Computed values

At the HSE level, an iodine dopant on a carbon site (I_{C}) in B4C in Cm, no. 8 (at the 2a Wyckoff position with 4 B nearest neighbours, average distance 1.56 Å) (remark: this charge state isn't settled) shows a d_min(I–B), q = +2 of 2.02 Å, a displacement of I from the lattice site in charge state +2 of 0.49 Å, a d_min(I–B), q = +1 of 2.03 Å, a displacement of I from the lattice site in charge state +1 of 0.51 Å, a d_min(I–B), q = -2 of 2.05 Å and a displacement of I from the lattice site in charge state -2 of 0.56 Å.
At the rev-vdW-DF2//r2SCAN+rVV10 level, the etch step (*O)2Si(OH)2 + HF(g) + HF(g) → (*O)SiF(OH)2 + *OH + HF(g) (HF breaking the Si-O back bond, with a second HF as the proton's relay) on a-SiO2 surface, OH coverage 4.1 nm⁻² (1.45 nm² cell, Si site starting with 1.60, 1.63, 1.64 and 1.64 Å bonds to O) (remark: not checked against measurements; one patch of a glass that a learned potential made; one site of one small amorphous model; the surface is metastable, as it has a lower form) shows a joint adsorption energy of both molecules prior to reaction, with negative values for bound states of -1.27 eV, an overall reaction energy, separated reactants to separated products of -0.44 eV, a ΔE_rxn (separated reactants → separated products, most favourable site found) of -0.81 eV and a reaction energy to the adsorbed products, referenced to the separated reactants, excluding desorption of -0.66 eV.
At the TASK level, an O vacancy with 2 N in place of 2 O beside it near the interface of amorphous SiO2 on amorphous InGaZnO4 (1.3 Å into the amorphous InGaZnO4 from interface 1) (remark: one site in one model; shallow levels aren't counted; the defect moves or rebonds away from this site; includes a wider rearrangement of the stack; a more oxidized form may be more stable) shows a most stable defect charge state with the Fermi energy at the amorphous InGaZnO4 valence-band edge of 6 e.
At the HSE06-D3(BJ)//r2SCAN+rVV10 level, the etch step (*Ge)SiH3 + HCl(g) → *GeH + SiH3Cl(g) (HCl breaking the last Si-Ge back bond) on Ge(111), with one H on each top Ge atom (1.25 nm² cell) (remark: its k-points omit Γ, so the gap may be too wide) shows a calculated initial thin-slab band gap including surface states of 1.82 eV, a vacuum-referenced highest occupied eigenvalue of the slab prior to the step of -4.87 eV, a position of the slab's lowest empty level prior to reaction, with the vacuum level set to zero of -3.05 eV, a calculated energy gap E_g of the thin slab with its surface states at the transition state of 1.83 eV, a calculated thin-slab E_gap incl. surface states after reaction and desorption of any volatile product of 1.82 eV and a vacuum-referenced energy of the slab's highest occupied state after reaction and desorption of any volatile product of -4.87 eV.
According to RPBE ΔSCF on r2SCAN+rVV10 geometries, a surface Mo atom (bonded to H and 10 Mo, and to Si of the adsorbate; 0.1 Å above the adsorbate-free surface's top heavy atom; one of 2 alike) beside reacted SiH3(NEt2) (split into C4H11NSi (on Mo) and 2 × H (on Mo)) on pristine molybdenum (110) substrate (surface concentration Γ = 0.89 nm⁻²) (remark: its lab check passed, but had no case like this; other products may be lower) has a Mo 3d5/2 core-level binding energy relative to E_F (calibrated against one experimental peak) of 227.66 eV and a Mo 3d5/2 BE shift from the substrate signal of -0.24 eV.
At the r2SCAN+rVV10 level, a gain peak (mostly the symmetric C-H stretch of CH3 bonded to C) in the infrared difference spectrum (after less before, reacting groups only, field normal to the surface, 20 cm-1 line width) of the step EtSH → SEt* + H* (EtSH dissociates at a bond to H) on pristine W(110) slab (1.1 nm² per periodic cell) (remark: not checked against measurements; the product may have lower forms) shows a height-matched single-line IR intensity gained per simulation cell of 4.2 km/mol.
According to harmonic transition-state theory on r2SCAN+rVV10//rev-vdW-DF2, surface dissociation of Al(C2H5)(acac)* into Al(C2H5)* and acac* on Al-terminated Ni2Al3(10-11) (acac: acetylacetonate) (remark: the same calculation in rev-vdW-DF2 missed its lab check on barriers) has a 200 °C forward rate constant, log10(k/s⁻¹) of -2.0, a 300 °C forward rate constant, log10(k/s⁻¹) of 0.6, a 400 °C forward rate constant, log10(k/s⁻¹) of 2.5 and a log10(k_rev/s⁻¹) at 300 °C, per site at unit coverages of 1.7.
According to PBE0-D3(BJ)//ωB97X-D3(BJ), the gas-phase dissociative electron attachment e⁻ + AsCl2(hmds) → AsCl2⁻ + hmds (hmds: bis(trimethylsilyl)amido) (remark: not checked against measurements; a ground state's spin is unsure) has a thermodynamic threshold energy at 0 K of 1.47 eV.